{"formula": "Hf3BN", "sg": "R-3m", "xc": "r²SCAN", "cell volume per atom [Å3/atom]": 14.6}
{"formula": "beryllium imide", "sg": "P4/nmm", "xc": "optB86b-vdW", "cell volume per atom [Å3/atom]": 7.2}
{"formula": "GaGeSbO6", "sg": "P42nm", "case": "temperature: 300", "xc": "PET-MAD, anharmonic (SCPH), static frequency at 300 K, on a structure that the potential relaxed and DFT didn't", "static-limit frequency of the softest q = 0 optical phonon at room temperature from SCPH with a machine-learned force field [cm^-1]": 123}
{"formula": "NaMg4AlP4 (sodium magnesium aluminum phosphide)", "sg": "P-3m1", "xc": "LAK", "calculated minimum direct band gap [eV]": 1.19}
{"formula": "Rh-Be-Zn compound RhBe2Zn", "sg": "Fm-3m", "xc": "r²SCAN", "volumetric mass density [g/cm3]": 7.27, "ΔE vs. competing phases [meV atom⁻¹]": 107, "cohesive energy per atom [eV atom⁻¹]": 3.98, "D(E_F) [per eV per atom]": 0.34}
{"formula": "Sr2SiS3F2", "sg": "Pnma", "case": "gap: HSE06", "xc": "the Bethe-Salpeter equation (on r2SCAN's bands, from HSE06's gap)", "first bright exciton energy (based on the HSE06 gap) [eV]": 4.01}
{"formula": "HgBeF4", "sg": "I41/a", "xc": "r²SCAN", "magnetic moment [μ_B/atom]": 0.00}
{"formula": "NbOBrF", "sg": "C2", "xc": "HSE", "calculated bandgap energy [eV]": 1.53}
{"formula": "BaAuSi", "sg": "P-6m2", "xc": "r²SCAN", "calculated bandgap energy [eV]": 0.00}
{"formula": "ScTi3C4 (scandium titanium carbide)", "sg": "R-3m", "xc": "r²SCAN", "magnetic moment [μ_B/atom]": 0.00}
{"formula": "defect chalcopyrite zinc gallium sulfide", "case": "temperature: 300, doping: 19", "xc": "a constant relaxation time in r2SCAN", "S (n_e = 10¹⁹ cm⁻³, T = 300 K, constant τ) [μV K⁻¹]": -137, "thermoelectric power from the band structure alone for 10¹⁹ holes/cm³ at room temperature [μV K⁻¹]": 465}
{"formula": "Zr2AlC MAX phase", "xc": "r²SCAN", "spectral bandwidth of optical hyperbolicity [eV]": 0.00, "metric chroma (C*)": 8, "CIELAB lightness": 70, "CIELAB a*": 6, "b* (yellowness/blueness)": -5, "lowest plasma energy ħω_p over all polarisations [eV]": 2.01}